First-principles data

[PBEsol] Pt5Au (P4/mmm): ΔH_f = 0.03 eV per atom
[vdW-DF-C09] LiCaCoH6 (F-43m): ΔH_f = -0.55 eV per atom
[MACE-MPA-0 (machine-learned potential)] Cs2ZrCl4Br2 (C2/m): ΔH_f = -2.02 eV per atom
[PBEsol] Ba2Sn3O8 (C2/m): ΔH_f = -2.19 eV per atom
[LDA] MgRh3In2 (P-3m1) (remark: doubtful: it includes the strain energy of another functional's geometry): ΔH_f = -0.50 eV per atom
[PBEsol] titanium digermanide (P6222): ΔH_f = -0.51 eV per atom
[PET-OMat-S (machine-learned potential)] Pb3SnSe4 (I4/mmm): ΔH_f = -0.53 eV per atom
[HSE06] Ba2Zn3In4Sn (P-4m2): ΔH_f = -0.38 eV per atom
[PBEsol] Sc2HfIn (P4/mmm): ΔH_f = -0.26 eV per atom
[r²SCAN] Cu4C4N4Se3S (Cm): ΔH_f = 0.18 eV per atom
[LDA] Be6SeS5 (P31m): ΔH_f = -1.00 eV per atom
[BEEF-vdW] FeIr2Rh (I-4m2) (remark: doubtful: it includes the strain energy of another functional's geometry): ΔH_f = -0.06 eV per atom
[PET-OMat-S (machine-learned potential)] CdIn2SiAs4 (I-42m): ΔH_f = -0.17 eV per atom
[PET-MAD-S 1.6+D3(BJ) (machine-learned potential)] Al4Ga2AsP5 (P1): ΔH_f = -0.62 eV per atom
[HSE06+D3(BJ)] TaSn2S3Te2Se (Cm) (remark: doubtful: it includes the strain energy of another functional's geometry): ΔH_f = -0.50 eV per atom
[HSE06] Hf4ZrC5 (I4/mmm) (remark: doubtful: it includes the strain energy of another functional's geometry): ΔH_f = -1.05 eV per atom